formula & space group & system & expt. & theory & calculated band gap [eV] \\
\hline
BaCdAu₂(CN)₆ & P1 & - & - & r2SCAN & 1.89 \\
LuZnF₅ & I4̄m2 & - & - & HSE06 & 7.78 \\
CrP2 & Cmc21 & no spin & - & PBE & 0.00 \\
KTlAg₂S₂ & P4/nmm & - & - & HSE06 & 1.23 \\
paraelectric lithium tantalate & - & - & LiTaO3 (R3c): band gap 4.7 eV & HSE06 & 4.82 \\
Tl3AuTeO5 & P-1 & - & - & HSE06 & 1.81 \\
KSr3SiCl3 & Pm-3m & - & - & HSEsol & 0.49 \\
Ag₃SbO₄ & P2/c & - & - & HSE06 & 1.09 \\
AlSCl & Pca2₁ & start: r²SCAN & - & GW (G₀W₀@r2SCAN) & 6.98 \\
cesium antimonide & P6₃/mmc & - & Cs3Sb (cubic): band gap 1.6 eV & HSE06 & 0.60 \\
Co₃Te₂O₁₀ & C2/m & - & - & r2SCAN+U+rVV10 & 1.19 \\
Cu₉O₈ & P2/m & - & - & r2SCAN & 0.00 \\
Sn16ICl8F55 & Pm & - & - & r2SCAN+rVV10 & 1.79 \\
CaCuN & P42/mmc & - & - & r2SCANh & 1.19 \\
scheelite-type thallium perrhenate & - & no spin & - & HSE06 & 4.64 \\
RbLi₃BeO₃ & Cmmm & - & - & HSE06 & 6.37 \\